Computed values

crystal  symmetry  case  functional  result
BaTiO3  C2221  Na substituting for Ba (site 2 of 2), 1 in 6  GW (G0W0 from r²SCAN)  calculated highest occupied to lowest unoccupied eigenvalue gap 1.757 eV
tiemannite (mercury selenide)  -  B-for-Hg substitution (B_Hg), 6.25% B doping  SG4  calculated highest occupied to lowest unoccupied eigenvalue gap 0.000 eV
ZrSHBr  -  neutral vacancy on the Br sublattice (V_Br) in a sheet, calculated in a cell of 48 atoms  HISS  calculated highest occupied to lowest unoccupied eigenvalue gap 1.273 eV; total magnetic moment per cell 1 μB; maximum local spin moment 0.081 μB
orthorhombic CdPb₂SSe₂  Imm2  neutral Cd self-interstitial (Cdᵢ), calculated in a cell of 30 atoms  r²SCAN+rVV10  calculated highest occupied to lowest unoccupied eigenvalue gap 0.041 eV